When a neutral Fe vacancy (V_{Fe}) (site 1 of 2) in 6H-BaFeO3 (cell size N_atoms = 30) is calculated with DFT-PBEsol, the density of states within about 0.4 eV of the Fermi level is 0.372 states/eV per atom, the spin polarisation near the Fermi level is 29.23 %, the net spin moment of the cell is 13.7 μB and the largest spin moment on one atom is 2.031 μB.

When Janus SnSSe in P3m1, No. 156 is calculated with rev-vdW-DF2, the volume is 24.6 Å³ per atom.

We ran DFT-PBEsol on the (0001) face of rhombohedral Ni2Sn3 in R-3c, No. 167 (film 10.9 angstroms in thickness) and found that its surface energy is 1.51 J/m².

When a neutral Ti vacancy (V_{Ti}) (site 3 of 3) in trigonal TiWCN in P3, No. 143 (36-atom supercell, referenced to the pure elements) is calculated with MACE-MPA-0 (machine-learned potential), the defect formation energy is 4.75 eV.

We ran HISS on D019 WIr3 (remark: doubtful) and found that its density of states within about 0.2 eV of the Fermi level is 0.388 states/eV per atom.

We ran DFT (LDA) on a neutral Te vacancy (V_{Te}) (next to 3 Hf) in a sheet of Hf2NbTe6 (cell size N_atoms = 27) and found that its density of states within about 0.4 eV of the Fermi level is 0.461 states/eV per atom.

We ran optPBE-vdW on the (001) face of monoclinic FeAs4 in C2/m, No. 12 (film 9.3 angstroms in thickness) and found that its density of states within about 0.2 eV of the Fermi level is 0.645 states/eV per atom.

We ran PET-MAD-S 1.6 (machine-learned potential) on a neutral Ag vacancy (site 2 of 3) in Ba2Ag4SnGe3 in P-4m2 (40-atom cell, from the pure elements) and found that its defect formation energy is 1.08 eV.

When a neutral Ge vacancy (V_{Ge}) in tetragonal SrRhIrGe2 in I-4m2, No. 119 (25-atom supercell, referenced to the pure elements) is calculated with PET-MAD-S 1.6 (machine-learned potential), the defect formation energy is 2.73 eV.

We ran MGGAC on Si substituting for B in LiSrBO3 in P21/c (1 in 4) and found that its net spin moment of the cell is 1 μB and its largest spin moment on one atom is 0.183 μB.

When hexagonal NbC2 in P63/mmc, No. 194 is calculated with MS-B86bl, the energy of formation is 0.76 eV per atom.

We ran DFT (LDA) on a neutral S-on-Te antisite (S_{Te}) (site 1 of 5) in monoclinic Ge7S2Te5 in Cm, No. 8 (56-atom supercell, referenced to the pure elements) (remark: doubtful: it includes the strain energy of another functional's geometry) and found that its defect formation energy is -0.14 eV.

When a Si substitutional on Ge (Si_{Ge}) (4-fold site) in orthorhombic Sr2Ir4InGe3 in C222, No. 21 (1/9 substitution) is calculated with DFT (LDA) (remark: doubtful: it includes the strain energy of another functional's geometry), the substitution energy is -0.39 eV.

When the (11-20) face of rhombohedral BaLa2Co in R-3m, No. 166 (film 6.0 angstroms in thickness) is calculated with DFT-PBEsol, the surface energy is 0.68 J/m².

When Si substituting for P in SrCaMgPAs in Cmc21 (1 in 6) is calculated with DFT-HSE06, the computed widest gap near the Fermi level is 0.898 eV, the computed gap between filled and empty levels is 0.519 eV, the net spin moment of the cell is 1 μB and the largest spin moment on one atom is 0.328 μB.

When an Ir substitutional on Ni (Ir_{Ni}) (site 1 of 2) in rhombohedral SrNi4O8 in R-3m, No. 166 (1/8 substitution) is calculated with DFT-PBEsol, the density of states within about 0.4 eV of the Fermi level is 0.622 states/eV per atom and the largest spin moment on one atom is 1.166 μB.